{"compound": "CH3CH2CH2CH3 on a NiSi(010) surface terminated by both Ni and Si atoms (indexed with b < a < c)", "method": "rev-vdW-DF2", "C–C bond distance in the adsorbate [Å]": 1.52}
{"compound": "lone silver atom on a free-standing one-layer 1H-MoSe2 membrane with one missing Se atom in the top face", "method": "HSE06+rVV10 on r2SCAN+rVV10 geometries", "remark": "not checked against measurements", "top-to-bottom penetration barrier (E_b) from the as-landed adsorbed state [eV]": 4.69, "energy barrier for penetration through the sheet from below, measured from the landing site [eV]": 3.04}
{"compound": "single In atom on freestanding pristine monolayer TaS2 in the 1H phase", "method": "rev-vdW-DF2", "remark": "the same calculation in r2SCAN+rVV10 missed its lab check", "binding energy at the most stable site, relative to the free atom (positive = bound) [eV]": 3.19, "energy at the penetration transition state, referenced to the free atom [eV]": 2.40, "energy of the In atom at its global minimum site, bulk In as reference [eV]": -0.76, "relative energy of the pass-through transition state (zero: In atom in its bulk) [eV]": 4.82}
{"compound": "a-WO3 surface (4.1 OH nm⁻²) representing the native oxide of tungsten", "system": "reaction SiMe2(NMe2)2 → SiMe2(NMe2)* + NMe2* (SiMe2(NMe2)2 = bis(dimethylamino)dimethylsilane), 1.46 nm² supercell", "method": "r2SCAN+rVV10", "remark": "one patch of a glass that a learned potential made", "d_TS(Si–O) of the bond formed in the reaction [Å]": 1.80, "d_TS(N–W) of the bond formed in the reaction [Å]": 2.15, "Si–N separation at the saddle point for the bond that breaks [Å]": 2.13, "lower limit of the transition-state imaginary frequency [cm-1]": 117}
{"compound": "AlHCl2/Ru(0001)", "method": "detailed balance with unit sticking on r2SCAN+rVV10//rev-vdW-DF2", "remark": "the same calculation in rev-vdW-DF2 missed its lab check on binding energies", "common logarithm of the desorption rate coefficient k_des in s⁻¹ at 200 °C": -18.3, "common logarithm of the desorption rate coefficient k_des in s⁻¹ at 300 °C": -12.3, "common logarithm of the desorption rate coefficient k_des in s⁻¹ at 400 °C": -8.0}
{"compound": "F-doped silicon oxide (SiOF) with 7 at.% F (amorphous Si36F8O68 model)", "system": "one He atom, at the minimum-energy site of one simulation cell, centre 3.17 Å from the closest atom of the guest-free glass, closest contact He···O = 3.18 Å", "method": "PBE0-D3(BJ) on r2SCAN+rVV10 geometries", "remark": "not checked against measurements; the glass is a bond-switching model", "energy of solution from the gas phase (negative if energetically favourable) [eV]": -0.05}
{"compound": "amorphous InGaZnO4 of low density (4.75 g/cm³)", "system": "O atom (bonded to 4 Zn; 3.72 Å from the defect) at an O vacancy holding one H (charge +1; as H on metal; the missing O was bonded to 1 In and 3 Zn; nearest metals Zn at 1.9 Å, In at 1.9 Å, Zn at 2.0 Å, Zn at 3.1 Å and Zn at 3.2 Å)", "method": "DFT-r2SCAN", "remark": "such values missed their lab check; a learned potential made the glass", "oxygen-17 quadrupolar coupling C_Q [MHz]": -2.78, "quadrupolar asymmetry parameter η_Q": 0.40}
{"compound": "methylated amorphous SiO2 (a model of SiOCH), with 2.8 Si-CH3 and 1.4 OH per nm²", "system": "RuO4 adsorbed on a full inhibitor layer of acetic acid (bound by AcOH + OH* → C2H3O2* + H2O; 0.7 per nm²), 1.45 nm² cell", "method": "r2SCAN+rVV10", "remark": "one patch of a glass that a learned potential made; the slab may have a lower form", "d_min(O_molecule–C_inhibitor) [Å]": 2.86, "Ru height of the precursor above the pristine layer's top heavy atom [Å]": -2.3, "net Bader charge on the adsorbed molecule [e]": -0.04}
{"compound": "a-HfO2 surface at a coverage of 6.7 OH/nm²", "system": "band of the bend of OH bonded to Hf (mixed with the bend of OH bonded to two Hf; the higher in wavenumber of 2 such; one mode per cell), cell area 1.2 nm²", "method": "rev-vdW-DF2", "remark": "not checked against measurements; one small patch, and a learned potential made the glass", "I_IR per cell (E ⊥ surface) [km/mol]": 8.3}
{"compound": "bare p(2x2) Si(100) slab with buckled Si–Si dimers", "system": "band of the rock of CH3 bonded to Si (mixed with the antisymmetric Si-C stretch of CH3 bonded to Si; the 2nd highest in wavenumber of 3 such; 2 modes per cell) at the reacting site after the step SiMe3Cl → SiMe3* + Cl*, cell area 1.2 nm²", "method": "DFT-PBEsol", "remark": "not checked against measurements; the product may have lower forms", "I_IR per cell (E ⊥ surface) [km/mol]": 0.4}
{"compound": "Si(001)-(2×1):H", "system": "reaction GeH3SiH3(g) + H* → SiH3* + GeH4(g) (exchange with a surface group; the two bonds swap partners) at a surface Ge atom next to Ge, 2.36 nm² supercell", "method": "rev-vdW-DF2//r2SCAN+rVV10", "remark": "not checked against measurements", "reactant adsorption energy (negative if bound) [eV]": -0.36, "E_rxn (non-interacting reactants to non-interacting products) [eV]": -0.31, "reaction energy ΔE from non-interacting reactants to adsorbed products, desorption not included [eV]": -0.47, "energy of desorption of the volatile reaction product [eV]": 0.16}
{"compound": "I adatom layer on Al3Sc(111) terminated by both Al and Sc atoms", "system": "surface cell area 1.16 nm²", "method": "RPBE//rev-vdW-DF2", "remark": "not checked against measurements", "integral formation energy per adsorbate at 6.0 nm⁻², referred to gaseous I2 [eV]": -1.23, "integral formation energy per adsorbate at 6.9 nm⁻², referred to gaseous I2 [eV]": -1.13, "integral formation energy per adsorbate at 7.7 nm⁻², referred to gaseous I2 [eV]": -0.93}
{"compound": "gaseous pentaethoxoniobium (Nb(OEt)5)", "system": "Nb atom (bonded to 5 O), isolated-molecule calculation", "method": "PBEsol ΔSCF on r2SCAN+rVV10 geometries", "remark": "its lab check passed, but lacked some of these elements; less sure for a transition metal in a compound", "shift in Nb 3d5/2 core ionisation energy relative to niobium attached to 5 Cl in NbCl5 gas [eV]": -2.55}
{"compound": "zinc impurity at a Σ13 (320)/[001] symmetric tilt grain boundary in face-centered cubic copper", "system": "replacing Cu, 4.34 solute atoms per nm²", "method": "PBEsol + Landauer transport", "remark": "the same calculation in r2SCAN missed its lab check on pure metals' clean boundaries; may not be converged", "RA_doped − RA_clean [fΩ m²]": -0.004, "resistance–area product (RA) [fΩ m²]": 0.112, "mean electron reflectivity [%]": 11.6, "Landauer G/A [×10¹⁵ S/m²]": 1.032}
{"compound": "Cl_S–V_S complex with the vacancy across the layer in free-standing monolayer 2H-MoS2", "method": "dielectric-dependent range-separated hybrid r2SCAN", "remark": "such values missed their lab check", "(0/+1) thermodynamic transition level above the valence band edge [eV]": 1.07, "donor ionization energy (0/+1) [eV]": 1.68, "CTL (+1/0) w.r.t. vacuum [eV]": -5.59, "acceptor ionization energy (-1/0) [eV]": 2.13, "(-1/0) thermodynamic transition level below the conduction band edge [eV]": 0.62, "CTL (0/-1) w.r.t. vacuum [eV]": -4.52}
{"compound": "reaction 2 NH* → NH2* + N* on N/Ti-terminated TiN(100)", "method": "harmonic transition-state theory on optB88-vdW//rev-vdW-DF2", "remark": "the same calculation in rev-vdW-DF2 missed its lab check on barriers", "log10 of the forward rate constant in s⁻¹ at 200 °C, per site at unit coverages": -0.6, "log10 of the forward rate constant in s⁻¹ at 300 °C, per site at unit coverages": 1.5, "log10 of the forward rate constant in s⁻¹ at 400 °C, per site at unit coverages": 3.1, "base-10 logarithm of the per-site reverse rate constant in s⁻¹ at 300 °C and unit coverages": 6.3}
{"compound": "gas-phase dissociative electron attachment e⁻ + Ta(O)Me3 → Ta(O)Me2 + CH3⁻", "method": "PBE0-D3(BJ)//ωB97X-D3(BJ)", "remark": "not checked against measurements", "thermochemical threshold at 0 K [eV]": 3.50}
{"compound": "bilayer heterojunction with a WS2 top layer and a polar CuInP2Se6 bottom layer", "system": "2×2 WS2 on the Cu-free side of a 1×1 polar layer, the latter strained to match with its dipole pointing away from the interface", "method": "rev-vdW-DF2", "remark": "not checked against measurements", "valence-band offset ΔE_v (WS2 minus polar layer) [eV]": -0.126, "energy of the highest WS2 valence state with respect to the vacuum underneath the polar layer [eV]": -5.562, "conduction band offset of WS2 relative to the polar layer [eV]": 0.743, "energy of the WS2 conduction band bottom minus the vacuum energy under the polar layer [eV]": -3.675}
{"compound": "rearranged SnOI⁺ → SnI⁺ + O (gas phase)", "method": "ωB97M-V//ωB97X-D3(BJ)", "remark": "not checked against measurements", "energy of dissociation at 0 K [eV]": 2.78}
{"compound": "θ-CuAl2(001) slab with one Hf atom substituted at the Cu site 3.5 Å below its Al-terminated surface", "method": "r2SCAN+rVV10 on rescaled rev-vdW-DF2 geometries", "remark": "the same calculation in rev-vdW-DF2 missed its lab check on pure metals; a host atom moved far off its site; metastable, as a structure with a displaced host atom lies lower", "formation energy of substitutional Hf on the Cu site (referenced to the elemental solids) [eV]": 1.79}
{"compound": "Si4O5N2 in non-crystalline form", "system": "reaction Si-N + H2O → Si-OH + H-N of one molecule with one Si-N bond, at one 1.84 Å bond picked for a low transition state and for a low product, with the attacked Si bonded to 3 O and 1 N, and the leaving N to 3 Si at angles of 110° and 142° to the bond, with the molecule beside it, before it reacts", "method": "r2SCAN+rVV10", "remark": "a learned potential made the glass", "Si–N distance (attacked atom to leaving atom) [Å]": 1.96, "separation between the Si under attack and the incoming molecule's O [Å]": 1.87, "distance of the transferred hydrogen atom from the molecule's oxygen atom [Å]": 0.99, "distance between the leaving N and the transferred H [Å]": 3.36}
{"compound": "ion-pair production in the gas phase (e + CF3CH2CH3 → CF3CH2CH2⁺ + H⁻ + e)", "system": "parent molecule: 1,1,1-trifluoropropane", "method": "ωB97M-V//ωB97X-D3(BJ)", "remark": "not checked against measurements", "thermochemical threshold at 0 K [eV]": 12.27}
{"compound": "D023 Al3Zr", "system": "orientation average, monocrystalline, completely diffuse surface scattering, D0_23 structure", "method": "RPBE + a Boltzmann size-effect model", "remark": "not checked against measurements; its bulk resistivity comes from a calculation that missed its lab check", "resistivity of a 5 nm wide square wire at 295 K [μΩ·cm]": 55.8, "resistivity of a 10 nm wide square wire at 295 K [μΩ·cm]": 33.8, "resistivity of a 20 nm wide square wire at 295 K [μΩ·cm]": 22.6, "resistivity of a 50 nm wide square wire at 295 K [μΩ·cm]": 16.0}
{"compound": "(110)-cut slab of alpha-PbO2-type TiO2 (Pbcn) with 2 cationic layers and vacuum on both sides", "system": "indices based on a 4.5 × 5.5 × 4.9 Å unit cell, bare surfaces", "method": "HSE06 on r2SCAN+rVV10 geometries", "remark": "not checked against measurements", "surface energy σ (mean of both faces) [J/m2]": 0.84, "absolute value of the vacuum-level discontinuity across the film [eV]": 0.00}
{"compound": "surface reaction MoOCl_ads → MoO_ads + Cl_ads on single-crystal Mo(111)", "method": "harmonic transition-state theory on optB88-vdW//rev-vdW-DF2", "remark": "the same calculation in rev-vdW-DF2 missed its lab check on barriers", "log10 of the forward rate constant in s⁻¹ at 200 °C": 9.3, "log10 of the forward rate constant in s⁻¹ at 300 °C": 9.9, "log10 of the forward rate constant in s⁻¹ at 400 °C": 10.3, "base-10 logarithm of the per-site reverse rate constant in s⁻¹ at 300 °C and unit coverages": 9.9}
{"compound": "gaseous NHBr", "system": "name: bromohydridonitrogen", "method": "B2GP-PLYP-D3(BJ)//ωB97X-D3(BJ)", "remark": "not checked against measurements; a ground state's spin is unsure", "adiabatic IE [eV]": 10.13}
{"compound": "the aqueous reaction Si(OH)2(CH3)(OSiH3) + H2SO4 → Si(OH)2(CH3)(OS(O)2(OH)) + SiH3(OH)", "system": "undissociated molecules at 1 mol/L in pure water, no explicit solvent", "method": "ωB97M-V/SMD//B3LYP-D4", "remark": "checked against only a few measurements", "reaction free energy at 25 °C [kJ/mol]": 9.0, "electronic reaction energy [kJ/mol]": 5.0}
{"compound": "K solute atom in the Σ9 (221)/[1-10] symmetric tilt GB of face-centred cubic Au", "system": "areal solute density 1/0.77 nm⁻²", "method": "DFT-r2SCAN", "remark": "only its sign was checked against measurements", "Δ(2γ_int) per solute atom in the Rice-Wang model, solute in the as-cleaved position (negative = embrittling) [eV]": -1.18, "change in the Griffith work of interfacial separation due to the solute (solute left at the site where cleavage finds it) [J/m2]": -0.25}
{"compound": "SrSnO3 perovskite", "system": "(001) film, -1% epitaxial strain, P21/m structure", "method": "DFT-PBEsol", "remark": "not checked against measurements", "E(strained) − E(stress-free) [meV per formula unit]": 10.8, "½(σ_11 + σ_22) in the film plane (positive when tensile) [GPa]": -2.7}
{"compound": "amorphous oxide with a metal composition of In:Ga:Zn = 2:2:1", "system": "Ga atom (bonded to 5 O at 1.85 to 2.03 Å), pristine structure from quench run 7", "method": "r2SCAN with semicore states", "remark": "such values missed their lab check; a learned potential made the glass", "C_Q(⁷¹Ga) [MHz]": 15.3}
{"compound": "WC", "space_group": "P-6m2, hexagonal", "system": "isolated 1.75 nm thick (11-20) slab, 12 atomic layers thick, [0001] transport direction, T = 300 K", "method": "PBEsol on rescaled r2SCAN geometries", "remark": "not checked against measurements; functionals differ widely on its moments", "ballistic Landauer conductance per unit width at μ − E_F = -0.2 eV [G₀/nm]": 6.99, "ballistic Landauer conductance per unit width at μ − E_F = -0.1 eV [G₀/nm]": 7.30, "ballistic Landauer conductance per unit width at μ − E_F = +0.1 eV [G₀/nm]": 10.6, "ballistic Landauer conductance per unit width at μ − E_F = +0.2 eV [G₀/nm]": 10.6}
{"compound": "reaction between surface-bound Ta(NH)F and one hydrogen adatom to give Ta(NH) and HF, both adsorbed, on the N-terminated (10-11) face of epsilon-phase TaN", "method": "r2SCAN+rVV10//rev-vdW-DF2", "remark": "the same calculation in rev-vdW-DF2 missed its lab check; a reactant or product has no intact minimum", "activation barrier with respect to the separately adsorbed reactants [eV]": 3.99}